Relaxed structures from a DFT study of these cases:
- a Si dangling bond (backed by three O) with added NH2 near the interface of SiO2 on Si0.75Ge0.25(110) strained to Si
- a Si dangling bond (backed by three O) near the interface of SiO2 on Si0.75Ge0.25(110) strained to Si

They can include metastable forms and reference structures, such as a clean host or a free molecule. Learned potentials proposed many of the starting structures, and made any amorphous part.

A periodic cell (Ge24H7NO73Si128, charge +1, net moment 1 μB), relaxed in r2SCAN:
233
Lattice="10.8886 0 0 0 11.5491 0 -0.1192 0.8476 31.2664" pbc="T T T"
Si 1.519 0.322 0.62
Si 7.95 2.157 0.641
Si 1.506 4.08 0.552
Si 7.97 6.092 0.628
Si 1.476 7.893 0.609
Si 2.859 6.014 0.697
Si 2.742 9.874 0.689
Si 6.636 0.22 0.842
Si 2.917 2.203 0.784
Si 6.701 4.137 0.829
Si 6.7 8.043 0.826
Si 8.078 9.938 0.777
Si 0.014 0.293 2.496
Si 9.503 2.196 2.461
Si 0.018 4.114 2.454
Si 9.5 6.029 2.457
Ge 0.028 7.949 2.54
Si 9.54 9.92 2.601
Si 4.029 6.05 2.724
Si 3.988 9.906 2.687
Si 5.356 0.241 2.777
Si 4.061 2.186 2.794
Ge 5.418 4.125 2.803
Ge 5.399 7.994 2.79
Si 1.241 0.271 4.533
Si 8.165 2.186 4.46
Si 1.286 4.161 4.482
Si 8.21 6.042 4.485
Si 6.788 0.286 4.611
Ge 2.62 2.194 4.644
Si 2.671 6.043 4.609
Si 1.298 7.946 4.591
Ge 2.651 9.895 4.633
Ge 8.195 9.897 4.589
Si 6.863 4.133 4.657
Si 6.826 7.948 4.667
Si 10.857 0.238 6.504
Ge 9.466 2.171 6.475
Ge -0.015 4.142 6.488
Si 4.08 6.045 6.508
Si 9.499 6.091 6.459
Si -0.019 7.974 6.539
Si 5.462 0.251 6.555
Ge 4.077 2.209 6.589
Si 5.474 4.14 6.551
Si 5.439 7.966 6.569
Si 4.081 9.899 6.561
Si 9.513 9.89 6.573
Ge 8.131 6.055 8.418
Ge 1.342 0.271 8.47
Si 6.789 0.267 8.487
Si 2.707 2.215 8.531
Si 8.131 2.183 8.466
Si 1.333 4.11 8.477
Si 6.775 4.104 8.49
Ge 2.721 6.045 8.475
Si 1.335 7.998 8.474
Si 6.75 8.008 8.524
Si 2.74 9.869 8.501
Si 8.152 9.893 8.494
Si 9.488 2.189 10.394
Si -0.009 4.081 10.408
Si 4.075 6.088 10.433
Ge 9.541 6.064 10.4
Si 0.02 8.014 10.432
Si 9.511 9.902 10.415
Si -0.03 11.815 10.441
Ge 5.41 11.809 10.445
Si 4.011 2.204 10.469
Ge 5.422 4.119 10.459
Si 5.434 7.982 10.481
Si 4.032 9.867 10.472
Si 8.136 2.189 12.324
Si 2.682 2.184 12.4
Si 1.318 4.104 12.352
Si 6.781 4.097 12.418
Ge 2.681 6.06 12.356
Ge 8.137 6.051 12.386
Si 1.307 8.021 12.41
Si 6.743 7.996 12.441
Si 2.709 9.896 12.425
Ge 8.165 9.896 12.389
Si 1.342 11.808 12.366
Si 6.773 11.838 12.405
Si 4.055 2.173 14.311
Ge 9.516 2.22 14.26
Si 0.008 4.15 14.297
Si 5.427 4.069 14.339
Ge 4.101 6.068 14.336
Si 9.527 6.066 14.313
Si 5.419 11.822 14.327
Si -0.025 7.979 14.359
Si 5.43 8.032 14.403
Si 4.03 9.921 14.398
Si 9.485 9.869 14.379
Ge 0.018 11.781 14.359
Si 1.455 4.1 16.154
Ge 8.074 6.054 16.2
Si 2.779 2.168 16.271
Ge 8.197 2.191 16.279
Si 6.734 4.093 16.279
Si 2.728 6.034 16.265
Si 8.081 9.908 16.265
Si 6.752 11.827 16.259
Si 1.353 11.851 16.349
Ge 1.307 7.975 16.37
Si 6.691 8.022 16.401
Si 2.713 9.923 16.387
Si 0.182 4.193 18.068
Si 9.515 5.943 18.055
Si 4.11 2.181 18.227
Si 9.662 2.325 18.189
Si 4.027 5.997 18.209
Si 9.416 9.968 18.174
Si 5.453 11.799 18.222
Si 5.436 4.113 18.255
Si 10.667 7.972 18.255
Si -0.032 11.812 18.281
Si 5.286 7.947 18.383
Si 4.001 9.976 18.397
H 3.179 2.162 19.395
O 8.617 2.76 19.388
O 8.591 5.513 19.354
O 1.041 4.337 19.48
O 3.074 6.017 19.549
O 6.453 11.745 19.527
O 6.381 4.116 19.611
O 8.525 10.093 19.556
O 0.855 11.585 19.649
O 6.082 7.671 19.816
O 3.122 10.272 19.77
Si 7.963 4.138 19.947
Si 1.9 5.344 20.425
Si 0.265 7.92 20.544
Si 7.436 10.867 20.464
Si 1.771 10.643 20.605
O 0.987 6.537 21.018
O 1.072 9.246 21.012
H 9.824 7.962 21.179
Si 6.103 8.207 21.342
O 6.646 9.729 21.295
O 8.291 4.145 21.5
O 8.117 11.902 21.497
O 2.518 4.51 21.645
O 4.627 8.251 22.022
O 1.969 11.444 21.982
O 6.984 7.23 22.307
O 4.971 3.984 22.546
O 3.115 2.096 22.555
Si 3.376 3.684 22.707
Si 7.724 0.833 22.995
O 6.631 2.017 22.983
Si 8.748 4.612 22.958
O 9.189 6.177 23.036
Si 2.115 0.982 23.169
O 9.993 3.726 23.453
Si 8.093 7.285 23.506
Si 6.104 3.419 23.573
Si 4.447 8.351 23.633
O 0.741 1.691 23.658
O 8.416 8.872 23.696
O 7.027 11.154 23.737
O 9.056 1.278 23.769
O 7.387 4.373 23.827
O 3.197 9.282 24.019
Si 10.233 2.293 24.178
O 2.939 4.045 24.233
O 4.111 6.863 24.208
O 5.815 8.94 24.287
Si 7.229 9.735 24.439
O 2.757 11.806 24.476
H 0.396 9.299 24.879
O 0.833 10.151 24.938
O 5.346 3.271 25.01
Si 2.439 10.306 25.02
O 7.791 6.842 25.056
Si 3.894 3.788 25.524
Si 3.563 6.664 25.724
O 10.13 2.545 25.786
O 1.956 6.907 25.803
H 5.434 0.976 25.902
O 7.588 9.988 25.989
O 10.261 7.179 26.11
O 9.07 4.897 26.341
O 3.977 5.208 26.293
Si 8.79 6.491 26.283
N 6.215 0.839 26.52
O 3.284 2.658 26.485
O 2.981 10.09 26.54
H 6.78 1.665 26.62
O 4.29 7.782 26.609
Si 0.782 7.054 26.902
Si 9.482 3.458 26.951
Si 6.703 10.88 27.046
Si 4.062 9.194 27.349
O 5.426 9.991 27.399
O 8.144 2.818 27.634
O 8.124 7.065 27.636
O 1.404 1.336 27.782
O 1.021 8.363 27.812
Si 2.676 2.312 27.927
O 0.84 5.823 27.927
O 10.497 3.602 28.205
O 7.536 11.02 28.421
O 9.915 12.082 28.564
O 2.202 3.683 28.661
O 9.709 9.476 28.692
O 3.754 1.531 28.848
Si 0.807 4.49 28.813
O 3.751 8.777 28.894
Si 7.489 3.375 29.014
O 7.461 4.973 28.963
Si 7.436 6.573 29.001
Si 0.386 9.212 29.016
Si 0.587 12.152 28.958
O 5.955 2.904 29.112
O 5.91 7.114 29.098
O 1.151 10.639 29.125
Si 8.969 10.867 29.076
Si 4.82 2.098 29.914
Si 4.745 7.939 29.868
O 8.343 2.904 30.323
O 8.32 7.038 30.295
O 0.718 1.36 30.39
O 0.569 4.847 30.376
O 0.52 8.507 30.469
O 3.819 6.907 30.711
O 8.883 10.921 30.692
O 5.527 0.927 30.778
H 3.584 10.762 30.832
O 4.011 3.073 30.928
O 5.491 8.984 30.857
H 5.606 5.014 30.983

A periodic cell (Ge24H7NO73Si128), relaxed in r2SCAN:
233
Lattice="10.8886 0 0 0 11.5491 0 -0.1192 0.8476 31.2664" pbc="T T T"
Si 1.513 4.076 0.549
Si 1.522 0.316 0.619
Si 7.954 2.154 0.641
Si 7.975 6.087 0.623
Si 1.48 7.888 0.61
Si 2.863 6.013 0.691
Si 2.744 9.87 0.688
Si 6.644 0.214 0.838
Si 2.919 2.197 0.78
Si 6.706 4.132 0.826
Si 6.708 8.035 0.822
Si 8.082 9.932 0.775
Si 0.022 4.112 2.449
Si 0.016 0.29 2.493
Si 9.509 2.19 2.458
Si 9.506 6.022 2.452
Ge 0.031 7.945 2.537
Si 9.546 9.914 2.596
Si 4.035 6.043 2.716
Si 3.996 9.899 2.683
Si 5.36 0.239 2.769
Si 4.068 2.178 2.787
Ge 5.419 4.122 2.797
Ge 5.402 7.991 2.781
Si 1.247 0.262 4.53
Si 8.168 2.184 4.459
Si 1.294 4.152 4.479
Si 8.212 6.039 4.481
Si 6.795 0.278 4.604
Ge 2.623 2.192 4.635
Si 6.869 4.124 4.647
Si 2.674 6.04 4.602
Si 1.306 7.938 4.588
Ge 2.652 9.894 4.624
Ge 8.196 9.894 4.583
Si 6.833 7.939 4.657
Si 5.465 0.248 6.546
Si 10.859 0.237 6.497
Ge 9.474 2.161 6.471
Ge -0.013 4.142 6.482
Si 5.478 4.136 6.542
Si 4.088 6.035 6.498
Si 9.506 6.081 6.453
Si -0.017 7.972 6.531
Si 4.089 9.89 6.55
Ge 4.084 2.199 6.58
Si 5.442 7.964 6.557
Si 9.52 9.881 6.564
Ge 8.131 6.054 8.409
Ge 1.352 0.259 8.459
Si 6.797 0.257 8.476
Si 2.709 2.212 8.52
Si 8.131 2.181 8.456
Si 1.342 4.098 8.467
Si 6.781 4.094 8.48
Ge 2.724 6.042 8.464
Si 1.345 7.987 8.461
Si 6.756 7.997 8.511
Si 2.745 9.866 8.488
Si 8.153 9.89 8.482
Si 9.495 2.178 10.381
Si -0.006 4.077 10.395
Ge 5.424 4.116 10.447
Si 4.083 6.076 10.419
Ge 9.549 6.053 10.385
Si 0.024 8.01 10.416
Si 9.52 9.891 10.398
Si -0.028 11.811 10.425
Ge 5.412 11.806 10.431
Si 4.019 2.193 10.454
Si 5.436 7.978 10.466
Si 4.042 9.854 10.457
Si 8.14 2.183 12.309
Si 1.324 4.093 12.337
Ge 2.683 6.056 12.341
Si 1.349 11.797 12.348
Si 2.685 2.179 12.383
Si 6.789 4.085 12.401
Ge 8.142 6.045 12.372
Si 1.314 8.011 12.393
Si 6.751 7.984 12.423
Si 2.713 9.891 12.406
Ge 8.169 9.89 12.372
Si 6.782 11.825 12.387
Ge 9.525 2.207 14.243
Si 4.062 2.162 14.292
Si 0.013 4.143 14.282
Si 5.432 4.063 14.319
Ge 4.108 6.058 14.318
Si 9.535 6.055 14.296
Si -0.022 7.972 14.341
Ge 0.023 11.773 14.34
Si 5.424 11.816 14.308
Si 5.433 8.025 14.385
Si 4.037 9.911 14.378
Si 9.492 9.857 14.361
Si 1.463 4.089 16.137
Si 2.735 6.025 16.249
Ge 8.081 6.046 16.185
Si 8.086 9.9 16.247
Si 6.758 11.816 16.242
Si 2.785 2.158 16.251
Ge 8.203 2.182 16.261
Si 6.743 4.082 16.259
Ge 1.315 7.963 16.349
Si 1.36 11.839 16.33
Si 6.697 8.012 16.382
Si 2.719 9.914 16.369
Si 0.189 4.183 18.048
Si 9.522 5.932 18.038
Si 4.118 2.172 18.206
Si 9.669 2.314 18.169
Si 5.445 4.103 18.231
Si 4.036 5.985 18.19
Si 10.673 7.963 18.235
Si 9.422 9.959 18.154
Si 5.458 11.789 18.202
Si -0.026 11.803 18.26
Si 5.293 7.937 18.362
Si 4.007 9.966 18.378
O 8.605 5.501 19.347
H 3.192 2.157 19.379
O 8.632 2.748 19.379
O 1.045 4.326 19.467
O 3.089 5.998 19.539
O 8.534 10.088 19.543
O 6.452 11.733 19.517
O 6.39 4.103 19.592
O 0.858 11.575 19.634
O 6.09 7.659 19.8
O 3.13 10.263 19.757
Si 7.971 4.125 19.927
Si 1.906 5.332 20.406
Si 7.441 10.857 20.445
Si 0.273 7.91 20.519
Si 1.775 10.632 20.584
O 0.999 6.53 21.001
O 1.078 9.236 20.998
H 9.836 7.948 21.165
Si 6.112 8.194 21.323
O 6.657 9.716 21.283
O 8.284 4.13 21.487
O 8.116 11.893 21.486
O 2.515 4.499 21.635
O 4.636 8.238 22.007
O 1.97 11.434 21.965
O 6.99 7.217 22.294
O 4.969 3.971 22.536
O 3.113 2.085 22.55
Si 3.373 3.674 22.695
Si 8.746 4.597 22.942
Si 7.722 0.819 22.983
O 6.627 2.002 22.978
O 9.193 6.16 23.022
Si 2.11 0.968 23.155
O 9.989 3.709 23.44
Si 8.099 7.271 23.491
O 0.736 1.676 23.647
Si 6.103 3.407 23.563
Si 4.455 8.337 23.616
O 8.424 8.858 23.682
O 7.026 11.136 23.72
O 9.052 1.263 23.761
O 7.386 4.361 23.816
O 3.208 9.272 24.001
Si 10.229 2.279 24.169
O 2.938 4.038 24.223
O 4.114 6.852 24.196
O 5.823 8.921 24.274
Si 7.236 9.72 24.424
O 2.749 11.789 24.463
H 0.398 9.271 24.873
O 0.833 10.124 24.91
O 5.344 3.265 25.001
O 7.8 6.83 25.044
Si 2.438 10.287 25.002
Si 3.892 3.78 25.514
Si 3.569 6.659 25.714
O 10.13 2.535 25.776
O 1.963 6.909 25.795
H 5.461 0.997 25.894
O 7.596 9.973 25.973
O 10.268 7.17 26.1
O 9.078 4.888 26.331
O 3.976 5.2 26.282
Si 8.796 6.482 26.275
N 6.261 0.839 26.481
O 3.283 2.648 26.473
O 2.972 10.067 26.523
H 6.802 1.672 26.636
O 4.304 7.775 26.594
Si 9.487 3.448 26.946
Si 0.788 7.046 26.897
Si 6.716 10.878 27.024
Si 4.069 9.189 27.332
O 5.421 10.007 27.357
O 8.15 2.811 27.629
O 8.129 7.057 27.625
O 1.409 1.326 27.775
O 1.023 8.349 27.811
Si 2.681 2.301 27.92
O 0.849 5.806 27.908
O 10.505 3.592 28.195
O 7.541 11.005 28.404
O 2.209 3.674 28.65
O 9.918 12.073 28.554
O 9.713 9.468 28.678
O 3.767 1.522 28.832
Si 0.815 4.481 28.807
O 7.461 4.966 28.94
O 3.769 8.778 28.877
Si 7.491 3.37 29.011
Si 7.441 6.567 28.994
Si 0.388 9.204 29.014
Si 0.59 12.144 28.954
O 5.957 2.896 29.097
O 5.915 7.112 29.084
O 1.155 10.631 29.109
Si 8.972 10.858 29.07
Si 4.825 2.091 29.909
Si 4.753 7.937 29.862
O 8.346 2.902 30.316
O 8.327 7.026 30.285
O 0.722 1.352 30.382
O 0.578 4.845 30.365
O 0.52 8.506 30.466
O 3.82 6.908 30.696
O 8.883 10.911 30.68
O 5.537 0.923 30.768
O 5.503 8.982 30.844
H 3.58 10.753 30.823
O 4.008 3.065 30.912
H 5.618 5.01 30.972

A periodic cell (Ge24H7NO73Si128), relaxed in HSE06:
233
Lattice="10.8886 0 0 0 11.5491 0 -0.1192 0.8476 31.2664" pbc="T T T"
Si 1.512 4.089 0.568
Si 7.967 6.101 0.647
Si 1.514 0.324 0.656
Si 7.947 2.174 0.678
Si 2.861 6.03 0.707
Si 1.477 7.901 0.651
Si 2.739 9.882 0.731
Si 2.911 2.208 0.807
Si 8.066 9.946 0.8
Si 6.636 0.233 0.869
Si 6.698 4.148 0.858
Si 6.699 8.046 0.852
Si 0.006 0.304 2.522
Si 9.504 2.206 2.488
Si 0.016 4.127 2.467
Si 9.497 6.032 2.475
Ge 0.02 7.957 2.569
Si 9.538 9.928 2.615
Si 4.027 6.053 2.735
Si 3.992 9.912 2.717
Si 5.353 0.252 2.798
Si 4.062 2.189 2.81
Ge 5.413 4.135 2.83
Ge 5.393 8.001 2.81
Si 8.162 2.197 4.481
Si 1.286 4.167 4.495
Si 8.207 6.05 4.502
Si 1.237 0.273 4.553
Si 6.789 0.292 4.627
Si 2.667 6.052 4.618
Si 1.299 7.948 4.614
Ge 8.19 9.907 4.603
Ge 2.612 2.204 4.655
Si 6.866 4.136 4.675
Si 6.829 7.948 4.681
Ge 2.644 9.907 4.653
Si 10.851 0.246 6.516
Ge 9.468 2.171 6.49
Ge -0.02 4.154 6.499
Si 4.084 6.046 6.511
Si 9.5 6.094 6.469
Si 5.461 0.259 6.565
Ge 4.079 2.211 6.596
Si 5.472 4.149 6.562
Si -0.024 7.984 6.552
Si 5.436 7.974 6.576
Si 4.087 9.901 6.572
Si 9.514 9.892 6.582
Ge 8.123 6.066 8.422
Ge 1.348 0.268 8.474
Si 6.793 0.267 8.491
Si 2.703 2.224 8.534
Si 8.124 2.192 8.472
Si 1.337 4.109 8.481
Si 6.775 4.104 8.496
Ge 2.718 6.053 8.476
Si 1.34 8 8.475
Si 6.749 8.01 8.527
Si 2.741 9.875 8.505
Si 8.146 9.9 8.495
Si 9.489 2.188 10.391
Si -0.011 4.085 10.405
Si 4.079 6.089 10.429
Ge 9.547 6.065 10.394
Si 0.019 8.024 10.427
Si 9.514 9.902 10.408
Si -0.035 11.821 10.436
Ge 5.404 11.815 10.443
Si 4.011 2.203 10.466
Ge 5.416 4.126 10.458
Si 5.431 7.989 10.479
Si 4.036 9.861 10.471
Si 8.134 2.193 12.315
Si 1.32 4.101 12.344
Ge 2.675 6.068 12.348
Si 2.676 2.187 12.39
Si 6.785 4.094 12.408
Ge 8.136 6.055 12.379
Si 1.307 8.024 12.4
Si 6.745 7.994 12.433
Si 2.708 9.901 12.415
Ge 8.164 9.9 12.38
Si 1.345 11.804 12.352
Si 6.777 11.836 12.397
Ge 9.524 2.217 14.244
Si 4.057 2.17 14.292
Si 5.423 4.07 14.319
Si 0.011 4.154 14.286
Ge 4.103 6.068 14.323
Si 9.534 6.066 14.3
Si -0.026 7.982 14.346
Ge 0.019 11.779 14.342
Si 5.418 11.825 14.313
Si 5.428 8.038 14.391
Si 4.032 9.921 14.383
Si 9.486 9.864 14.369
Si 1.464 4.098 16.136
Si 2.783 2.167 16.248
Si 6.741 4.089 16.248
Ge 8.072 6.058 16.182
Si 6.753 11.825 16.242
Ge 8.199 2.191 16.259
Si 2.73 6.035 16.255
Si 8.078 9.909 16.251
Si 1.361 11.849 16.326
Ge 1.308 7.973 16.354
Si 6.688 8.023 16.387
Si 2.713 9.924 16.369
Si 0.188 4.195 18.044
Si 9.515 5.937 18.033
Si 4.12 2.179 18.195
Si 9.672 2.326 18.161
Si 5.449 4.105 18.215
Si 4.038 5.983 18.191
Si 10.656 7.973 18.234
Si 9.414 9.976 18.155
Si -0.026 11.815 18.248
Si 5.453 11.794 18.2
Si 5.28 7.945 18.366
Si 3.997 9.977 18.376
O 8.607 5.498 19.34
H 3.197 2.174 19.367
O 8.646 2.752 19.378
O 1.039 4.34 19.462
O 3.106 5.971 19.543
O 8.539 10.123 19.545
O 6.437 11.73 19.517
O 6.398 4.098 19.568
O 0.854 11.591 19.62
O 6.077 7.672 19.801
O 3.122 10.287 19.751
Si 7.973 4.124 19.918
Si 1.907 5.334 20.404
Si 7.433 10.869 20.448
Si 0.275 7.92 20.512
Si 1.765 10.65 20.573
O 1.016 6.548 20.982
O 1.075 9.25 20.973
H 9.849 7.95 21.177
Si 6.114 8.198 21.324
O 6.662 9.716 21.276
O 8.27 4.131 21.479
O 8.087 11.907 21.496
O 2.49 4.503 21.645
O 4.643 8.239 22.014
O 1.937 11.446 21.959
O 6.993 7.224 22.294
O 4.935 3.952 22.54
O 3.062 2.09 22.558
Si 3.339 3.673 22.705
Si 8.714 4.592 22.937
Si 7.696 0.815 22.998
O 6.601 1.996 23.003
O 9.175 6.149 23.021
Si 2.067 0.969 23.157
O 9.944 3.697 23.45
Si 8.096 7.268 23.497
Si 6.071 3.404 23.568
Si 4.46 8.341 23.62
O 0.694 1.671 23.655
O 8.428 8.852 23.682
O 7.008 11.12 23.718
O 9.021 1.253 23.783
O 7.347 4.37 23.798
O 3.231 9.297 23.996
Si 10.192 2.275 24.184
O 2.916 4.042 24.232
O 4.092 6.869 24.207
O 5.836 8.897 24.275
Si 7.238 9.709 24.422
O 2.707 11.791 24.461
H 0.418 9.224 24.841
O 0.831 10.084 24.89
O 5.318 3.272 25.007
Si 2.429 10.283 24.996
O 7.816 6.834 25.053
Si 3.869 3.791 25.522
Si 3.561 6.676 25.728
O 10.1 2.541 25.789
O 1.959 6.932 25.826
H 5.555 1.071 25.906
O 7.602 9.965 25.966
O 10.269 7.17 26.14
O 3.962 5.213 26.281
Si 8.795 6.488 26.297
O 9.067 4.895 26.353
N 6.358 0.865 26.469
O 3.261 2.667 26.49
O 2.954 10.059 26.517
O 4.307 7.786 26.605
H 6.898 1.679 26.707
Si 0.789 7.057 26.931
Si 9.483 3.462 26.966
Si 6.738 10.886 27.011
Si 4.075 9.21 27.323
O 5.405 10.061 27.302
O 8.119 7.058 27.644
O 8.157 2.835 27.676
O 1.414 1.33 27.824
Si 2.681 2.313 27.943
O 0.867 5.816 27.934
O 1.018 8.351 27.855
O 10.517 3.61 28.2
O 7.547 10.973 28.401
O 9.918 12.066 28.589
O 2.211 3.681 28.674
O 9.717 9.467 28.723
O 3.786 1.548 28.84
Si 0.821 4.491 28.827
O 3.804 8.819 28.876
O 7.449 4.985 28.978
Si 7.436 6.583 29.019
Si 0.588 12.143 28.993
O 5.967 2.911 29.143
Si 7.495 3.393 29.054
O 5.915 7.132 29.109
Si 0.39 9.21 29.055
O 1.154 10.634 29.146
Si 8.966 10.853 29.093
Si 4.824 2.11 29.937
Si 4.755 7.965 29.876
O 8.318 7.038 30.312
O 0.714 1.344 30.422
O 8.349 2.935 30.359
O 0.584 4.85 30.384
O 0.523 8.521 30.508
O 3.801 6.948 30.701
O 8.845 10.918 30.697
O 5.527 0.944 30.803
O 3.993 3.073 30.935
O 5.501 8.993 30.873
H 3.575 10.763 30.867
H 5.603 5.023 31.011
